{"compound": "bare Mo(110)", "system": "C atom (in C5H5Co; bonded to H, 2 C and Co; one of 5 alike) of the adsorbed product of the step Co(C5H5)(CO)* → Co(C5H5)* + CO* (earlier: CoCp(CO)2 dissociates at its bond to CO), coverage 0.89 per nm²", "method": "PBEsol ΔSCF on r2SCAN+rVV10 geometries", "remark": "its lab check passed, but had no case like this; the product may have lower forms", "C 1s core-level binding energy (CLBE, Fermi-level reference, aligned to one measured peak) [eV]": 284.30}
{"compound": "B_Co in CoSi(100) (Co/Si-terminated, site depth 0.1 Å)", "method": "rev-vdW-DF2", "remark": "this method missed its lab check on pure metals", "impurity segregation energy, E(this site) − E(same site type 4.3 Å deep) [eV]": -1.99}
{"compound": "(101) surface of α-cristobalite SiO2 with a single-silanol density of 4.9 nm⁻²", "system": "C atom (in C8H21HfN2O2; bonded to 2 H, N and C; one of 2 alike) of the adsorbed product of the step O-Hf(NEtMe)3* + glycol → O-Hf(NEtMe)2(OCH2CH2OH)* + HNEtMe (earlier: Hf(NEtMe)4 binds at O-H and loses NEtMe as HNEtMe), θ = 0.61 nm⁻²", "method": "PBEsol ΔSCF on r2SCAN+rVV10 geometries", "remark": "not checked against measurements; the product may have lower forms", "shift in C 1s core binding energy relative to carbon attached to 2 H, N and another C in Hf(NMeEt)4 gas [eV]": -0.01}
{"compound": "gaseous BiCl⁺", "system": "doublet, cation of: bismuth monochloride", "method": "ωB97X-D3(BJ)", "zero-point energy [eV]": 0.026, "harmonic vibrational frequency [1/cm]": 426}
{"compound": "gas-phase dissociative ionization e⁻ + n-C3F7OCF=CF2 → CF3CFCF2OCFCF2⁺ (rearranged) + F + 2 e⁻", "system": "parent molecule: perfluoro(propyl vinyl ether)", "method": "PBE0-D3(BJ)//ωB97X-D3(BJ)", "remark": "a ground state's spin is unsure", "thermochemical onset at 0 K [eV]": 13.93}
{"compound": "clean Ge(001)-2x1 with its in-plane lattice constant changed by +1.5%", "system": "reaction BH3(g) → BH2* + H* (dissociative adsorption) at the two atoms of one dimer (bare Ge and bare Ge), lateral cell area of 2.64 nm²", "method": "HSE06-D3(BJ)//r2SCAN+rVV10", "remark": "r2SCAN+rVV10 missed its lab check on barriers", "E_a from the adsorbed state [eV]": 0.15, "transition state energy with respect to the isolated reactants [eV]": -1.32}
{"compound": "GaN (wurtzite), Sc content 8.33% of cation sites", "system": "stress-free, Ga44Sc4N48 SQS supercell, one configuration", "method": "DFT-r2SCAN", "remark": "not checked against measurements", "stiffened longitudinal acoustic velocity along c [km/s]": 7.84}
{"compound": "thermal ALD of WSi2 on Si-terminated tetragonal WSi2(112) from W(CO)6, then Si3H8", "system": "doses: 10 Pa for 2 s then 100 Pa for 10 s, with 5 s purges", "method": "a mean-field microkinetic model on r2SCAN+rVV10//rev-vdW-DF2 (worse than guessing on published processes)", "remark": "this model missed its lab check; growth from the precursor alone may be false; the model has no sink for the precursor's carbon, so any that stays limits growth; saturation is unsure, as dense layers rebuild the surface; no growth of WSi2, with solid SiC favoured; that may be false, as this functional puts deposition too far uphill; not yet steady", "net Si loading per cycle at T = 200 °C [atoms/nm²]": 0.00, "net W loading per cycle at T = 200 °C [atoms/nm²]": 0.00}